Formula  Space group  System  Method  Remark  Result
V$_{2}$MgO$_{4}$  No. 141  Hf dopant on a vanadium site (Hf$_{V}$), 1 of 8 replaced  HSE06  -  density of states N(E) averaged over approximately E$_{F}$ ± 0.4 eV 0.064 states/eV per atom; spin polarization P close to the Fermi level 99.73 %; total magnetization of the cell 3 μB; highest spin magnetic moment among all atomic sites 1.780 μB
Zn$_{10}$Au$_{4}$RhIr  No. 65  -  SCAN+rVV10  doubtful: it includes the strain energy of another functional's geometry  formation enthalpy -0.3 eV atom⁻¹
Al$_{2}$Ti$_{5}$C$_{2}$N  No. 166  Sn dopant on a Ti site (Sn$_{Ti}$) (next to 3 C), 1 of 20 replaced  r2SCAN  -  ΔE$_{sub}$ 4.3 eV
Ga$_{2}$Ni$_{4}$Sr  No. 140  (101)-oriented surface, 7.9 Å thick  r2SCAN  -  density of states N(E) averaged over approximately E$_{F}$ ± 0.2 eV 0.751 states/eV per atom
Sc$_{2}$S  No. 194  (10$\bar{1}$0)-oriented surface, 8.9 Å thick  r2SCAN  -  nearest-neighbor distance averaged over all atoms 2.560 Å; film thickness t from the outermost nuclear positions 7.429 Å; shortest nearest-neighbor distance 2.487 Å
SnRhZrLi  No. 216  (110)-oriented surface, 9.0 Å thick  HSE06  -  E$_{vac}$ − E$_{VBM}$ 3.2 eV
V4Ga2BC  Pm  -  WC  doubtful: it includes the strain energy of another functional's geometry  ΔH$_{mix}$ relative to V$_{2}$GaC (R3m) and V$_{2}$GaB (R3m) -9.629 meV atom⁻¹
PbSnTe2  R3m  (11-20) surface, 8.8 Å film  PBEsol  -  E$_{vac}$ − E$_{VBM}$ 4.5 eV
Cu$_{5}$Ti  No. 216  -  PBEsol+DMFT  -  maximum long-time d-shell magnetic moment in the paramagnetic phase 0.239 μB; max. instantaneous d moment 1.694 μB
La2WN4  Fddd  (010) surface, 13.3 Å film  HISS  -  computed band gap 2.5 eV
NiPt$_{4}$Fe$_{5}$  No. 47  -  HISS  -  net magnetic moment μ 1.8 Bohr magnetons per atom
GdBi2O4Cl  P4/mmm  Sn substituting for Bi, under -3% of biaxial strain in the (001) plane, 25% Sn  PBEsol  doubtful  total magnetization of the cell 13.96 μB; highest spin magnetic moment among all atomic sites 6.800 μB